Computed values

Cu5S2SeTe2 (R3m) | PBEsol (remark: without LO-TO splitting) | top optical phonon 348 cm⁻¹